Calculated properties

Formula & Symmetry & System & Functional & Median free path ℓ of the phonons that carry heat [nm] & Median group velocity of heat-carrying phonons [km/s] & Median lifetime of heat-carrying phonons [ps] \\
\hline
ZnMnScS4 & Imma & at 600 K & r2SCAN meta-GGA & 25 & 3.1 & 9.0 \\
SiTe$_{2}$ & I-42d & evaluated at temperature T = 600 K & r2SCAN+rVV10 & 13 & 1.4 & 9.5 \\
Cu2MgO3 & Pmmn & at 600 K & r2SCAN meta-GGA & 32 & 3.4 & 9.5 \\
chalcopyrite BeSiP$_{2}$ & - & evaluated at temperature T = 300 K & r2SCAN meta-GGA & 640 & 4.7 & 110 \\
EuCl2 & Pnma & at 300 K & r2SCAN+rVV10 & 8.9 & 1.7 & 4.9 \\
Nb$_{2}$NiSe$_{2}$S$_{4}$ & C2/m & evaluated at temperature T = 300 K & r2SCAN+rVV10 & 85 & 2.9 & 25 \\
orthorhombic LaS$_{2}$ & - & evaluated at temperature T = 300 K & r2SCAN meta-GGA & 24 & 2.6 & 8.9 \\
BaF4OTi & No. 57 & at 300 K & r2SCAN meta-GGA & 4.2 & 2.3 & 2.2 \\
sulvanite-type Cu$_{3}$NbTe$_{4}$ & - & evaluated at temperature T = 300 K & r2SCAN+rVV10 & 84 & 1.7 & 52 \\
BaLaCuS$_{3}$ & Pnma & evaluated at temperature T = 300 K & r2SCAN meta-GGA & 26 & 2.4 & 9.8 \\
NbGe$_{2}$ & P6$_{2}$22 & evaluated at temperature T = 600 K & r2SCAN meta-GGA & 18 & 3.1 & 5.8 \\
MgTiRhAl & F-43m & evaluated at temperature T = 300 K & r2SCAN meta-GGA & 37 & 3.3 & 11 \\
Sr2Mn2O4Se & Pnma & at 300 K & r2SCAN meta-GGA & 27 & 2.3 & 11 \\
ScAl$_{2}$CON & R-3m & evaluated at temperature T = 300 K & r2SCAN meta-GGA & 93 & 5.5 & 16 \\
monazite-type PrPO$_{4}$ & - & evaluated at temperature T = 300 K & r2SCAN meta-GGA & 25 & 2.8 & 7.3 \\
ordered Mg$_{0.2}$Cd$_{0.8}$Te & I-4m2 & evaluated at temperature T = 300 K & r2SCAN+rVV10 & 130 & 1.5 & 82 \\
Ga2Al4O9 & P-3c1 & at 300 K & r2SCAN meta-GGA & 82 & 5.1 & 16 \\
TiMnIrGe & F-43m & at 300 K & r2SCAN meta-GGA & 48 & 2.8 & 16 \\
Fe$_{3}$(BO$_{3}$)F$_{3}$ & P6$_{3}$/m & evaluated at temperature T = 600 K & r2SCAN+U & 13 & 2.8 & 4.0 \\
ScGaCr$_{2}$O$_{6}$ & R3 & evaluated at temperature T = 300 K & r2SCAN+U & 84 & 4.3 & 15 \\
AgScW2O8 & C2/c & at 600 K & r2SCAN meta-GGA & 8.5 & 2.4 & 3.4 \\
ordered Cd$_{0.5}$Zn$_{0.5}$Te & P3m1 & evaluated at temperature T = 300 K & r2SCAN+rVV10 & 59 & 1.6 & 35 \\
La$_{3}$PdO$_{6}$ & R-3 & evaluated at temperature T = 300 K & r2SCAN meta-GGA & 74 & 2.7 & 20 \\
SrPO$_{3}$F & P2$_{1}$/c & evaluated at temperature T = 300 K & r2SCAN meta-GGA & 11 & 2.4 & 4.0 \\
CuPdO$_{2}$ & Pmna & evaluated at temperature T = 300 K & r2SCAN meta-GGA & 170 & 3.1 & 52 \\
Hf$_{2}$Pd$_{2}$GaSb & I-42d & evaluated at temperature T = 600 K & r2SCAN meta-GGA & 41 & 2.3 & 13 \\
CaBi$_{4}$Si$_{3}$O$_{13}$ & P6$_{3}$ & evaluated at temperature T = 300 K & r2SCAN meta-GGA & 7.1 & 1.9 & 2.6 \\
YSb$_{5}$O$_{12}$ & R-3m & evaluated at temperature T = 300 K & r2SCAN meta-GGA & 1.6 & 2.3 & 0.88 \\
AuIrS$_{2}$ & R-3m & evaluated at temperature T = 600 K & r2SCAN meta-GGA & 56 & 2.5 & 21 \\
MgTe$_{2}$O$_{5}$ & Pbcn & evaluated at temperature T = 600 K & r2SCAN meta-GGA & 9.4 & 2.2 & 4.2 \\
ordered Hf$_{0.75}$Zr$_{0.25}$O$_{2}$ & P-1 & evaluated at temperature T = 300 K & r2SCAN meta-GGA & 46 & 3.1 & 13 \\
Ca$_{6}$S$_{5}$ & C2/m & evaluated at temperature T = 600 K & r2SCAN+rVV10 & 22 & 3.2 & 6.5 \\